* vacant O site near the junction of SiO2 with the (111) surface of Si, 2.4 Å into the amorphous SiO2 from interface 1, at a site bonded to 2 Si: TASK (remark: one site in one model; one charge is only metastable; the carrier is trapped on other atoms nearby; its rebonding leaves an atom further out short of a bond; the same calculation in HSE06 missed its lab check) transition level above valence band of Si (+2/+1) -0.27 eV, transition level above valence band of Si (+1/0) -1.65 eV
* V_Si near the interface of HfO2 over SiO2 on Si(001), 1.7 Å into the Si from interface 1, the upper (001) face of Si against SiO2, at a site bonded to 4 Si: HSE06 (remark: one site in one model; a nearby site is lower; a lower state of another sort isn't counted; the defect moves or rebonds away from this site; includes a wider rearrangement of the stack; this method missed its lab check) transition level above valence band of Si (+1/0) 0.39 eV, transition level below conduction band of Si (+1/0) 0.74 eV, transition level above valence band of amorphous SiO2 (+1/0) 4.35 eV, transition level below conduction band of amorphous SiO2 (+1/0) 3.12 eV, transition level above valence band of amorphous HfO2 (+1/0) 3.59 eV, transition level below conduction band of amorphous HfO2 (+1/0) 1.96 eV
* an O vacancy with added 2 H near the interface of HfO2 on Si(001), 2.7 Å into the amorphous HfO2 from interface 1, the upper (001) face of Si against HfO2: TASK (remark: one site in one model; one charge is only metastable; the passivant doesn't stay bonded at the defect; the same calculation in HSE06 missed its lab check) transition level above valence band of Si (+4/+2) -0.32 eV
* substitutional P on the Si site with added H near the Si4O5N2/Si(001) interface, 3.5 Å into the Si from interface 1: r²SCAN (remark: one site in one model; a metastable level in HSE06; its depth differs with its charge; the same calculation in HSE06 missed its lab check) transition level above valence band of Si (+2/+1) 0.44 eV
* Si vacancy with added H near the interface of Si3N4 on Si(001), 1.2 Å into the Si from interface 1: r²SCAN (remark: one site in one model; one charge is only metastable; the same calculation in HSE06 missed its lab check) transition level above valence band of Si (-2/-3) 2.11 eV
* silicon vacancy (V_Si) in the vicinity of the Si(001)-Al2O3 interface, 3.0 Å into the Si from interface 2, the lower (001) face of Si against Al2O3, at a site bonded to 4 Si: r²SCAN (remark: one site in one model; one charge is only metastable; a nearby site is lower; a lower state of another sort isn't counted; a broken-symmetry spin state; the same calculation in HSE06 missed its lab check) transition level above valence band of Si (+1/0) -0.09 eV